{"formula": "reactant complex of the gas-phase protolysis Ir(acac)(cod) + HN(CH3)2 → Ir(N(CH3)2)(cod) + Hacac", "case": "singlet; Hacac: acetylacetone (enol), acac: acetylacetonate, cod: 1,5-cyclooctadiene", "xc": "ωB97X-D3(BJ)", "Ir–O separation for the bond that undergoes scission in the reaction [angstrom]": 2.08, "Ir–O Mayer BO (bond cleaved in the reaction)": 0.71, "H–N separation for the bond that undergoes scission in the reaction [angstrom]": 1.02, "H–N Mayer BO (bond cleaved in the reaction)": 0.93, "r(Ir–N) for the bond made in the reaction [angstrom]": 2.38, "Mayer bond order of the Ir–N bond formed in the reaction": 0.21}